When Al2CS (space group R3m) (-2.4% equibiaxial strain in (0001)) is calculated with r2SCAN+D3(BJ) (remark: doubtful), the hole mass (harmonic mean over directions) is 0.521 m_e.
We ran r2SCAN on ZrGeHf2O8 (space group P3) (pressurized to 8 GPa) and found that its calculated smallest direct gap is 4.929 eV.
We ran PBEsol on LiTa3O8 (space group Pmmn) and found that its density is 7.032 g/cm³, its mean distance to the nearest neighbour is 1.866 Å, its lattice constant a is 3.776 Å, its lattice constant b is 8.666 Å, its lattice constant c is 9.781 Å and its mean distance from the Li site to its 5 nearest neighbours is 2.304 Å.
When ScMn2O4 (space group Imma) is calculated with PBE+U, the lattice constant a is 6.001 Å, the lattice constant b is 6.238 Å and the lattice constant c is 9.142 Å.